An Al interstitial in Al<sub>5</sub>Mo (R-3c, No. 167) was studied in DFT-r2SCAN (remark: not checked against measurements), where its effective formation energy at 300 °C and exact stoichiometry equals 4.65 eV. Within optB88-vdW//rev-vdW-DF2, the reaction Ir(CH2CHCH2)3(g) → Ir(s) + 3/2 CH3CHCH2(g) + 3/2 CH2CCH2(g) (remark: this method missed its lab check, putting depositions too far uphill) is found to have an electronic energy of reaction of 0.48 eV, a reaction Gibbs energy at 200 °C with all gaseous species at partial pressures of 1 bar of -1.47 eV, a reaction Gibbs energy at 300 °C with all gaseous species at partial pressures of 1 bar of -1.84 eV and a reaction Gibbs energy at 400 °C with all gaseous species at partial pressures of 1 bar of -2.21 eV. Within ωB97M-V without VV10//ωB97X-D3(BJ), gaseous Sb2 (name: diantimony) (remark: not checked against measurements) is found to have a static isotropic electronic polarizability α<sub>iso</sub> of 13.8 Å3. The etch step (*Ge)2SiCl2 + HCl(g) → (*Ge)SiCl3 + *GeH (HCl breaking the Si-Ge back bond; once the site has reacted with 1 Cl2; Ge in place of two of the site's Si neighbours) on Si(100) 2×1 with both atoms of every dimer bearing one Cl (cell area 1.18 nm²) was studied in rev-vdW-DF2//r2SCAN+rVV10 (remark: not checked against measurements; includes the strain of a crowded layer), where its energy of adsorption before the reaction step (negative if bound) equals -0.16 eV, its energy change from the separated reactants to the product equals -0.03 eV and its energy of reaction at the most stable site found, referenced to the separated reactants equals -0.83 eV. A Zn atom (bonded to 5 O; 3.96 Å from the defect) at an O vacancy holding one H (charge -1; as H on metal; the missing O was bonded to 1 In and 3 Zn; nearest metals Zn at 1.6 Å, Zn at 1.8 Å, In at 2.0 Å, Zn at 2.1 Å and Zn at 3.5 Å) in amorphous In-Ga-Zn oxide (In:Ga:Zn = 1:1:4) was studied in HSE06 on r2SCAN geometries (remark: such values missed their lab check; a learned potential made the glass; it may ionize in a larger cell; metals trap two of the electrons, and in HSE06 such forms are almost never as stable as charge +1), where its ⁶⁷Zn quadrupolar coupling constant C_Q equals 28.1 MHz. Within transition-state theory on HSE06-D3(BJ)//r2SCAN+rVV10, the reaction O-H* + Hf(NEtMe)4 → O-Hf(NEtMe)3* + HNEtMe (Hf(NEtMe)4 = tetrakis(ethylmethylamido)hafnium) at a full inhibitor layer of (dimethylamino)trimethylsilane (bound by SiMe3(NMe2) + H* → SiC3H9* + C2H7N; 2.8 per nm²), less one molecule per cell, on amorphous SiO<sub>2</sub> with 4.1 OH/nm² (supercell area 1.45 nm², p<sub>gas</sub> = 10 Pa) (remark: not checked against measurements; from a constrained structure, not a true saddle; one patch of a glass that a learned potential made; the slab has a lower form; with estimated vibrations) is found to have an Arrhenius activation energy E<sub>a</sub> with the adsorbed state as initial state, T = 250 °C of 0.47 eV, a log10 of the first-order rate constant for reaction of the adsorbed species, in s⁻¹, at 250 °C of 4.2, a log10(k<sub>rev</sub>/s⁻¹) at 250 °C of -1.0 and a log10 γ (γ = reaction probability per collision) at 250 °C of -8.5. Within B2GP-PLYP-D3(BJ)//ωB97X-D3(BJ), the gas-phase dissociative ionization e⁻ + AlPhCl → AlCl⁺ + Ph + 2 e⁻ (remark: not checked against measurements) is found to have a thermochemical onset at 0 K of 11.12 eV. Within PBEsol ΔSCF on r2SCAN+rVV10 geometries, a surface Hf atom (bonded to 6 O, and to F of the adsorbate; 1.5 Å below the adsorbate-free surface's top heavy atom; one of 2 alike) beside reacted F2 (split into 2 × F (on Hf)) on hydroxylated (-111) face of monoclinic-phase HfO<sub>2</sub> bearing 2.3 terminal and 2.3 bridging OH groups per square nanometer (adsorption density 0.76 nm⁻²) (remark: its lab check passed, but had no case like this; its calibration, in a metal, may not carry over; other products may be lower; less sure for a transition metal in a compound) is found to have a Hf 4f7/2 core-level binding energy (CLBE, from the surface's pre-adsorption vacuum level, aligned to one measured peak) of 21.08 eV. the aqueous equilibrium [MoO2(OH)2(H2O)] + H2O2 ⇌ [MoO2(O2)(H2O)2] + H2O (ligand, in any protonation state: peroxide) was studied in ωB97M-V/SMD//B3LYP-D4 with 12 explicit outer waters plus a DLPNO-CCSD(T) correction found without them (remark: not checked against measurements, and ωB97M-V/SMD's mean absolute error on binding constants is 1.8 log units), where its common logarithm of the reaction equilibrium constant at 25 °C equals 8.2. an adlayer of C6H6 on Si-terminated C54-TiSi2(111) (1.82 nm² cell) was studied in optB88-vdW//rev-vdW-DF2 (remark: not checked against measurements), where its E<sub>ads</sub> per adsorbate at 0.6 nm⁻² (average, negative = bound) equals -0.57 eV, its E<sub>ads</sub> per adsorbate at 1.1 nm⁻² (average, negative = bound) equals -0.58 eV, its E<sub>ads</sub> per adsorbate at 1.7 nm⁻² (average, negative = bound) equals -0.60 eV, its E<sub>ads</sub> per adsorbate at 2.2 nm⁻² (average, negative = bound) equals -0.62 eV and its E<sub>ads</sub> per adsorbate at 3.3 nm⁻² (average, negative = bound) equals -0.41 eV. Within TASK, interstitial O near the interface of amorphous HfO2 on amorphous InGaZn4O7 (1.9 Å into the amorphous HfO2 from interface 1, bonded to 2 Hf + 1 O at charge +2, bonded to 4 Hf at charge -2) (remark: one site in one model; the same calculation in HSE06 missed its lab check) is found to have a spacing of the (q/q−1) and (q+1/q) charge transition levels, U_eff = ε(q/q−1) − ε(q+1/q), at q = 0 of 1.07 eV and a spacing of the (q/q−1) and (q+1/q) charge transition levels, U_eff = ε(q/q−1) − ε(q+1/q), at q = -1 of -0.78 eV. Within r2SCAN+rVV10, β-phase Si<sub>3</sub>N<sub>4</sub>(0001) with 6.0 OH and 6.0 NH per square nanometre and SiH<sub>2</sub>I<sub>2</sub> adsorbed on it (intact molecule, surface coverage 0.67 nm^-2) (remark: the surface is metastable, as it has a lower form) is found to have a shortest nonbonded I···H distance between adsorbate I and surface H of 3.17 Å, a largest change in d(Si–H) from the free to the adsorbed molecule of 0.003 Å and a largest change in d(I–Si) from the free to the adsorbed molecule of -0.002 Å. The reaction Ca-O + H2O → Ca-OH + H-O of one molecule with one Ca-O bond in amorphous CaMgSi2O6 (at one 2.27 Å bond picked as typical, with the attacked Ca bonded to 6 O, and the leaving O to 1 Si and 2 Ca at angles of 117° and 135° to the bond) was studied in r2SCAN+rVV10 (remark: not checked against measurements; a learned potential made the glass; other bonds change too; the search is unsure in glasses with a metal), where its energy of the pre-reaction complex relative to the gas-phase molecule and the bare glass equals -0.74 eV. An O atom (bonded to C and Al; accepting 2 H bonds from O) of intact adsorbed AlMe2(OiPr) on hydroxylated α-Al<sub>2</sub>O<sub>3</sub>(0001) termination with 15.3 μ-OH/nm² (adsorption density 0.73 nm⁻²) was studied in r2SCAN on r2SCAN+rVV10 geometries, where its initial-state Bader charge of O (no core hole) equals -1.37 e, its Bader charge of O with the core hole (hole charge included) equals -0.79 e and its gain in QTAIM electron population of the adsorbate due to the core hole (exaggerates the charge transfer) equals 0.12. the Al-terminated θ-CuAl2(110) / 3.3 Cl atoms per nm² / Al2-terminated θ-CuAl2(110) junction (listed from the bottom up, close-packed rows parallel) was studied in RPBE (remark: the same calculation in r2SCAN missed its lab check; an idealized interface; the parted faces rebuild; a lower structure may exist), where its smallest work of separation among the possible fracture planes equals 0.76 J/m2. the gas-phase reaction GeCl3(NHtBu) → GeCl3(NH2) + Me2C=CH2 was studied in ωB97M(2)//PBE0-D3(BJ) (remark: not checked against measurements), where its molar enthalpy of reaction, Δ_rH_m, at 298 K equals 72.7 kJ/mol.